Relaxed structures from a DFT study of Ti on Si's site at the 90° Shockley partial in Si (Fd-3m)

They can include metastable forms and reference structures, such as a clean host or a free molecule. Learned potentials proposed many of the starting structures, and made any amorphous part.

The defect in the dipole's cell (Si575Ti, charge -2, net moment 1.5 μB), relaxed in r2SCAN:
576
Lattice="18.8433 -18.9121 -0.0004 21.0148 18.9121 -0.0003 0 0 15.3992" pbc="T T T"
Si 16.456 -12.988 0.043
Si 23.085 -12.994 0.042
Si 18.671 -12.205 0.037
Si 25.259 -12.16 0.035
Si 11.946 -9.82 0.03
Si 18.633 -9.846 -0.002
Si 14.18 -9.029 -0.001
Si 7.477 -6.649 0.048
Si 9.707 -5.777 0.045
Si 30.766 5.852 0.039
Si 32.981 6.705 0.044
Si 26.267 9.048 0.002
Si 28.5 9.864 0.031
Si 15.154 12.183 0.031
Si 21.751 12.212 0.034
Si 17.33 13.01 0.036
Si 23.968 12.999 0.043
Si 21.007 -16.152 0.093
Si 16.553 -15.348 0.082
Si 9.696 -3.361 0.063
Si 31.7 -2.777 0.076
Si 5.063 -2.746 0.099
Si 35.355 2.765 0.093
Si 8.649 2.891 0.122
Si 30.809 3.466 0.052
Si 4.341 3.566 0.094
Si 17.225 15.364 0.084
Si 23.866 15.359 0.082
Si 19.405 16.165 0.088
Si 4.729 -0.391 0.239
Si 31.245 -0.438 0.246
Si 37.928 -0.389 0.176
Si 2.472 0.401 0.174
Si 35.667 0.405 0.228
Si 9.098 0.612 0.51
Ti 27.163 -0.91 1.52
Si 11.361 0.619 1.452
Si 15.756 -0.393 1.71
Si 24.632 0.375 1.707
Si 26.347 -5.958 1.85
Si 19.881 -3.553 1.842
Si 26.442 -3.634 1.831
Si 13.15 -3.466 1.832
Si 22.109 -2.758 1.84
Si 15.45 -2.737 1.829
Si 22.391 -0.415 1.796
Si 18.016 0.395 1.769
Si 18.3 2.744 1.824
Si 25.025 2.712 1.824
Si 11.781 2.903 1.792
Si 27.344 3.432 1.814
Si 20.539 3.547 1.836
Si 13.995 3.594 1.812
Si 14.058 5.933 1.849
Si 21.939 -9.855 1.921
Si 15.293 -9.835 1.93
Si 28.519 -9.797 1.868
Si 17.523 -9.057 1.92
Si 24.135 -9.054 1.912
Si 30.722 -6.777 1.858
Si 17.551 -6.695 1.882
Si 24.141 -6.714 1.876
Si 19.78 -5.91 1.876
Si 32.886 -5.933 1.942
Si 13.086 -5.845 1.883
Si 28.669 -2.854 1.884
Si 27.366 5.827 1.878
Si 20.645 5.907 1.871
Si 16.263 6.707 1.869
Si 22.879 6.696 1.879
Si 9.689 6.798 1.864
Si 16.279 9.053 1.905
Si 22.906 9.061 1.916
Si 11.901 9.817 1.865
Si 25.138 9.845 1.928
Si 18.476 9.857 1.915
Si 17.691 -16.143 2.013
Si 19.889 -15.353 2.01
Si 13.095 -13.005 1.977
Si 19.784 -12.998 1.968
Si 15.32 -12.205 1.965
Si 21.982 -12.206 1.962
Si 10.818 -9.012 1.957
Si 10.828 -6.61 1.959
Si 6.319 -5.88 1.977
Si 32.8 -3.587 1.984
Si 6.244 -3.508 2.011
Si 34.949 -2.746 2.008
Si 8.465 -2.642 2.022
Si 31.959 2.691 2.019
Si 5.439 2.766 2.029
Si 34.182 3.534 2.012
Si 7.57 3.657 2.035
Si 7.511 5.988 1.967
Si 29.611 6.639 1.954
Si 29.615 9.041 1.957
Si 18.433 12.213 1.953
Si 25.108 12.217 1.962
Si 20.633 13.005 1.963
Si 20.524 15.361 2.004
Si 22.723 16.151 2.013
Si 1.398 -0.4 2.092
Si 34.503 -0.408 2.133
Si 39.004 0.408 2.089
Si 5.8 0.417 2.186
Si 32.172 0.321 2.257
Si 8.082 -0.304 2.372
Si 12.388 -0.298 3.443
Si 28.018 0.348 3.445
Si 14.68 0.404 3.613
Si 25.384 -2.769 3.736
Si 12.029 -2.639 3.749
Si 19.079 -0.399 3.706
Si 25.672 -0.418 3.677
Si 21.324 0.408 3.713
Si 15.007 2.749 3.729
Si 23.9 3.539 3.743
Si 10.779 3.754 3.741
Si 18.631 -9.849 3.85
Si 25.222 -9.833 3.842
Si 20.844 -9.06 3.842
Si 27.418 -9.056 3.797
Si 14.196 -6.661 3.813
Si 20.867 -6.705 3.806
Si 27.417 -6.736 3.784
Si 29.641 -6.076 3.792
Si 16.448 -5.899 3.802
Si 23.078 -5.91 3.799
Si 29.64 -3.781 3.773
Si 23.169 -3.561 3.764
Si 16.547 -3.537 3.762
Si 18.805 -2.751 3.763
Si 28.4 2.677 3.788
Si 21.631 2.755 3.754
Si 17.231 3.54 3.751
Si 17.332 5.897 3.788
Si 23.992 5.904 3.796
Si 10.784 6.06 3.778
Si 13.003 6.743 3.776
Si 19.548 6.699 3.799
Si 26.248 6.665 3.805
Si 26.265 9.049 3.846
Si 12.999 9.064 3.793
Si 19.574 9.059 3.834
Si 15.191 9.856 3.826
Si 21.79 9.85 3.844
Si 21.006 -16.155 3.942
Si 16.55 -15.352 3.932
Si 16.453 -12.992 3.894
Si 23.083 -12.997 3.893
Si 18.668 -12.208 3.888
Si 25.257 -12.166 3.887
Si 11.932 -9.838 3.881
Si 14.169 -9.041 3.85
Si 7.477 -6.648 3.897
Si 9.706 -5.776 3.895
Si 9.697 -3.361 3.913
Si 5.063 -2.747 3.947
Si 35.352 2.761 3.942
Si 30.725 3.404 3.913
Si 4.34 3.563 3.944
Si 30.724 5.812 3.895
Si 32.952 6.678 3.897
Si 28.499 9.866 3.879
Si 15.147 12.196 3.86
Si 21.752 12.212 3.881
Si 17.327 13.012 3.88
Si 23.968 12.998 3.891
Si 17.217 15.365 3.924
Si 23.867 15.359 3.929
Si 19.398 16.164 3.93
Si 31.748 -2.866 3.959
Si 37.894 -0.393 3.998
Si 2.473 0.399 4.021
Si 35.615 0.395 4.037
Si 8.651 2.892 3.972
Si 4.73 -0.392 4.088
Si 31.239 -0.591 4.31
Si 9.1 0.613 4.36
Si 28.993 -0.612 5.289
Si 11.362 0.62 5.301
Si 15.751 -0.393 5.564
Si 22.39 -0.39 5.633
Si 18.009 0.396 5.625
Si 24.632 0.426 5.592
Si 11.781 2.904 5.642
Si 28.52 -9.802 5.72
Si 30.735 -6.802 5.724
Si 17.553 -6.692 5.732
Si 24.155 -6.703 5.726
Si 19.783 -5.903 5.726
Si 26.358 -5.931 5.702
Si 13.084 -5.846 5.733
Si 26.418 -3.594 5.664
Si 13.148 -3.467 5.683
Si 19.892 -3.543 5.691
Si 28.628 -2.9 5.651
Si 15.447 -2.738 5.681
Si 22.124 -2.74 5.686
Si 18.3 2.746 5.674
Si 24.989 2.768 5.681
Si 20.539 3.549 5.682
Si 27.285 3.513 5.701
Si 13.997 3.595 5.661
Si 14.059 5.935 5.698
Si 20.644 5.909 5.72
Si 27.342 5.881 5.748
Si 16.264 6.71 5.715
Si 22.878 6.697 5.725
Si 9.69 6.794 5.715
Si 16.278 9.057 5.746
Si 11.906 9.798 5.726
Si 13.091 -13.011 5.825
Si 19.786 -12.997 5.817
Si 15.318 -12.207 5.813
Si 21.984 -12.204 5.812
Si 21.943 -9.85 5.771
Si 15.292 -9.836 5.779
Si 17.522 -9.055 5.769
Si 10.815 -9.014 5.807
Si 24.139 -9.045 5.762
Si 10.826 -6.611 5.809
Si 32.906 -5.97 5.804
Si 6.318 -5.88 5.826
Si 7.511 5.985 5.818
Si 29.601 6.643 5.809
Si 29.612 9.045 5.808
Si 22.905 9.061 5.764
Si 25.137 9.845 5.776
Si 18.477 9.857 5.762
Si 18.433 12.213 5.798
Si 25.108 12.217 5.81
Si 20.633 13.005 5.809
Si 20.523 15.361 5.848
Si 17.691 -16.144 5.86
Si 19.89 -15.353 5.859
Si 32.843 -3.636 5.864
Si 6.244 -3.509 5.86
Si 34.974 -2.753 5.867
Si 8.465 -2.642 5.872
Si 1.387 -0.403 5.931
Si 38.986 0.404 5.918
Si 31.954 2.669 5.861
Si 5.44 2.765 5.878
Si 34.177 3.528 5.856
Si 7.571 3.655 5.885
Si 22.722 16.149 5.859
Si 34.583 -0.407 6.011
Si 5.803 0.417 6.033
Si 8.083 -0.305 6.221
Si 32.293 0.318 6.167
Si 12.382 -0.297 7.294
Si 28.049 0.315 7.304
Si 25.756 -0.395 7.458
Si 14.674 0.406 7.465
Si 27.422 -9.052 7.647
Si 27.42 -6.731 7.63
Si 29.638 -6.05 7.63
Si 23.094 -5.888 7.645
Si 29.637 -3.743 7.597
Si 16.548 -3.538 7.612
Si 23.197 -3.531 7.61
Si 18.807 -2.75 7.611
Si 25.417 -2.738 7.58
Si 12.026 -2.639 7.599
Si 19.083 -0.398 7.557
Si 21.333 0.411 7.566
Si 28.404 2.659 7.607
Si 15.008 2.751 7.58
Si 21.62 2.762 7.61
Si 17.232 3.543 7.602
Si 23.881 3.553 7.613
Si 10.778 3.753 7.592
Si 17.332 5.902 7.638
Si 10.784 6.058 7.63
Si 13.005 6.734 7.631
Si 19.549 6.699 7.65
Si 16.458 -12.987 7.742
Si 23.086 -12.995 7.742
Si 18.673 -12.201 7.736
Si 25.259 -12.163 7.736
Si 11.93 -9.842 7.73
Si 18.637 -9.841 7.698
Si 25.225 -9.829 7.691
Si 14.168 -9.043 7.7
Si 20.852 -9.049 7.69
Si 14.195 -6.663 7.662
Si 20.88 -6.691 7.653
Si 7.475 -6.646 7.748
Si 16.448 -5.9 7.652
Si 9.705 -5.776 7.745
Si 30.722 5.804 7.743
Si 23.98 5.915 7.653
Si 26.23 6.691 7.673
Si 32.951 6.672 7.745
Si 13.005 9.053 7.651
Si 19.574 9.059 7.684
Si 26.258 9.067 7.706
Si 15.199 9.837 7.681
Si 21.79 9.85 7.695
Si 28.496 9.869 7.732
Si 15.164 12.171 7.72
Si 21.751 12.211 7.73
Si 17.337 13.004 7.732
Si 23.968 12.994 7.742
Si 21.009 -16.154 7.789
Si 16.555 -15.347 7.779
Si 9.695 -3.361 7.764
Si 31.767 -2.882 7.807
Si 5.062 -2.747 7.796
Si 35.359 2.763 7.789
Si 8.65 2.891 7.823
Si 30.733 3.388 7.758
Si 4.342 3.565 7.792
Si 17.237 15.357 7.78
Si 23.866 15.356 7.778
Si 19.414 16.162 7.784
Si 4.728 -0.392 7.931
Si 37.933 -0.392 7.858
Si 2.472 0.399 7.858
Si 35.675 0.403 7.907
Si 31.319 -0.601 8.186
Si 9.096 0.611 8.212
Si 29.066 -0.612 9.158
Si 11.358 0.619 9.155
Si 15.75 -0.392 9.412
Si 24.692 0.407 9.41
Si 26.368 -5.92 9.55
Si 26.432 -3.581 9.512
Si 13.148 -3.466 9.532
Si 19.898 -3.539 9.538
Si 28.649 -2.895 9.506
Si 15.448 -2.737 9.53
Si 22.133 -2.733 9.531
Si 22.426 -0.385 9.476
Si 18.008 0.398 9.473
Si 18.298 2.747 9.527
Si 24.99 2.753 9.53
Si 11.781 2.903 9.493
Si 27.289 3.487 9.542
Si 13.996 3.593 9.514
Si 20.537 3.55 9.542
Si 15.295 -9.833 9.628
Si 21.948 -9.844 9.619
Si 28.52 -9.799 9.571
Si 17.526 -9.051 9.618
Si 24.144 -9.037 9.61
Si 30.732 -6.783 9.566
Si 17.558 -6.689 9.58
Si 24.163 -6.692 9.573
Si 19.79 -5.898 9.574
Si 13.084 -5.846 9.582
Si 14.06 5.932 9.553
Si 20.642 5.91 9.574
Si 27.348 5.866 9.589
Si 16.265 6.706 9.57
Si 22.876 6.701 9.585
Si 9.69 6.796 9.566
Si 16.281 9.052 9.606
Si 22.903 9.064 9.62
Si 11.904 9.812 9.57
Si 25.136 9.844 9.641
Si 18.48 9.853 9.615
Si 17.701 -16.139 9.707
Si 19.897 -15.348 9.706
Si 13.096 -13.008 9.674
Si 19.791 -12.992 9.665
Si 15.323 -12.203 9.662
Si 21.988 -12.198 9.66
Si 10.815 -9.015 9.656
Si 10.826 -6.611 9.658
Si 32.915 -5.984 9.651
Si 6.316 -5.879 9.678
Si 32.857 -3.655 9.711
Si 6.241 -3.507 9.711
Si 34.985 -2.757 9.714
Si 8.462 -2.642 9.722
Si 31.968 2.666 9.712
Si 5.438 2.765 9.728
Si 34.187 3.532 9.703
Si 7.569 3.656 9.735
Si 7.511 5.987 9.667
Si 29.603 6.639 9.658
Si 29.612 9.043 9.656
Si 18.438 12.208 9.652
Si 25.106 12.217 9.668
Si 20.637 13.001 9.662
Si 20.529 15.358 9.703
Si 22.727 16.15 9.711
Si 1.412 -0.4 9.78
Si 39.028 0.412 9.767
Si 34.628 -0.406 9.861
Si 5.793 0.416 9.883
Si 32.352 0.323 10.031
Si 8.076 -0.305 10.072
Si 12.384 -0.298 11.145
Si 28.094 0.32 11.178
Si 25.79 -0.397 11.299
Si 14.677 0.404 11.316
Si 25.425 -2.736 11.431
Si 12.026 -2.64 11.449
Si 19.088 -0.398 11.4
Si 21.341 0.406 11.403
Si 15.007 2.748 11.431
Si 10.777 3.754 11.442
Si 18.642 -9.837 11.547
Si 25.227 -9.825 11.539
Si 14.171 -9.039 11.548
Si 20.856 -9.045 11.539
Si 27.422 -9.044 11.497
Si 14.198 -6.66 11.511
Si 20.884 -6.687 11.502
Si 27.422 -6.722 11.481
Si 29.641 -6.041 11.481
Si 16.451 -5.897 11.5
Si 23.098 -5.884 11.493
Si 29.649 -3.735 11.461
Si 16.553 -3.535 11.46
Si 23.203 -3.527 11.457
Si 18.815 -2.749 11.461
Si 28.421 2.661 11.455
Si 21.631 2.756 11.464
Si 17.229 3.541 11.455
Si 23.899 3.544 11.471
Si 17.331 5.898 11.492
Si 23.988 5.907 11.506
Si 10.784 6.06 11.479
Si 26.252 6.648 11.539
Si 13.002 6.744 11.48
Si 19.548 6.699 11.504
Si 12.999 9.066 11.5
Si 19.574 9.058 11.538
Si 15.196 9.844 11.537
Si 21.007 -16.152 11.641
Si 16.568 -15.34 11.625
Si 16.466 -12.981 11.59
Si 23.086 -12.993 11.591
Si 18.679 -12.197 11.584
Si 25.259 -12.16 11.586
Si 11.933 -9.838 11.579
Si 7.474 -6.648 11.597
Si 9.704 -5.777 11.594
Si 9.694 -3.361 11.613
Si 31.79 -2.891 11.645
Si 5.062 -2.746 11.649
Si 35.377 2.771 11.633
Si 30.748 3.397 11.605
Si 4.341 3.566 11.643
Si 30.729 5.809 11.591
Si 32.958 6.677 11.594
Si 26.267 9.039 11.562
Si 21.79 9.85 11.55
Si 28.497 9.865 11.582
Si 15.16 12.18 11.582
Si 21.751 12.211 11.585
Si 17.338 13.002 11.583
Si 23.967 13 11.596
Si 17.234 15.353 11.633
Si 23.866 15.361 11.632
Si 19.412 16.161 11.634
Si 37.972 -0.389 11.696
Si 2.47 0.4 11.72
Si 35.737 0.416 11.736
Si 8.649 2.892 11.672
Si 4.726 -0.391 11.788
Si 31.377 -0.609 12.011
Si 9.095 0.612 12.06
Si 29.171 -0.576 13.022
Si 11.358 0.618 13.004
Si 24.666 0.422 13.208
Si 15.756 -0.393 13.262
Si 22.416 -0.395 13.32
Si 18.017 0.394 13.322
Si 11.779 2.902 13.342
Si 28.52 -9.795 13.42
Si 30.726 -6.77 13.424
Si 17.558 -6.686 13.429
Si 24.165 -6.689 13.422
Si 19.789 -5.9 13.422
Si 26.368 -5.902 13.399
Si 13.085 -5.846 13.432
Si 26.435 -3.557 13.37
Si 13.149 -3.466 13.38
Si 19.903 -3.541 13.389
Si 28.65 -2.85 13.353
Si 15.45 -2.737 13.379
Si 22.142 -2.744 13.387
Si 18.3 2.744 13.376
Si 25.019 2.75 13.393
Si 27.352 3.399 13.446
Si 20.54 3.545 13.392
Si 13.994 3.594 13.362
Si 14.058 5.934 13.399
Si 20.644 5.906 13.424
Si 16.263 6.707 13.42
Si 22.879 6.693 13.436
Si 9.69 6.799 13.415
Si 11.901 9.822 13.423
Si 13.111 -12.994 13.522
Si 19.789 -12.993 13.517
Si 15.332 -12.195 13.509
Si 21.987 -12.198 13.51
Si 15.3 -9.826 13.477
Si 21.948 -9.843 13.469
Si 10.818 -9.014 13.505
Si 17.53 -9.048 13.467
Si 24.145 -9.034 13.459
Si 10.827 -6.611 13.507
Si 32.905 -5.96 13.512
Si 6.317 -5.88 13.528
Si 32.001 2.692 13.546
Si 34.207 3.549 13.545
Si 27.372 5.806 13.464
Si 7.511 5.988 13.516
Si 29.611 6.638 13.51
Si 29.614 9.041 13.505
Si 16.279 9.053 13.457
Si 22.905 9.058 13.47
Si 25.137 9.843 13.483
Si 18.477 9.856 13.467
Si 18.434 12.212 13.507
Si 25.108 12.217 13.514
Si 20.633 13.005 13.514
Si 17.694 -16.14 13.563
Si 19.892 -15.349 13.559
Si 32.828 -3.626 13.587
Si 6.243 -3.508 13.561
Si 34.973 -2.757 13.563
Si 8.463 -2.642 13.573
Si 1.398 -0.399 13.643
Si 39.004 0.409 13.639
Si 5.439 2.766 13.578
Si 7.57 3.657 13.585
Si 20.525 15.362 13.556
Si 22.724 16.153 13.564
Si 34.699 -0.397 13.672
Si 5.798 0.418 13.735
Si 32.473 0.361 13.806
Si 8.079 -0.305 13.921
Si 12.386 -0.298 14.993
Si 25.665 -0.416 15.095
Si 14.679 0.404 15.163
Si 27.421 -9.043 15.346
Si 27.423 -6.72 15.322
Si 29.631 -6.007 15.333
Si 23.08 -5.912 15.345
Si 29.591 -3.695 15.332
Si 23.177 -3.566 15.328
Si 16.553 -3.534 15.309
Si 25.378 -2.761 15.293
Si 18.812 -2.75 15.309
Si 12.028 -2.64 15.299
Si 19.096 -0.4 15.251
Si 28.931 0.182 15.285
Si 21.352 0.401 15.261
Si 28.594 2.575 15.339
Si 15.007 2.749 15.279
Si 21.634 2.751 15.312
Si 17.23 3.54 15.303
Si 23.9 3.531 15.321
Si 10.777 3.754 15.291
Si 17.332 5.898 15.34
Si 10.783 6.06 15.328
Si 13.002 6.741 15.328
Si 13 9.062 15.345
Si 25.225 -9.825 15.388
Si 20.846 -9.059 15.389
Si 14.202 -6.653 15.361
Si 20.868 -6.704 15.352
Si 16.454 -5.894 15.35
Si 23.993 5.898 15.355
Si 19.548 6.699 15.351
Si 26.249 6.662 15.37
Si 19.574 9.059 15.386
Si 15.194 9.846 15.386
Si 21.79 9.851 15.397
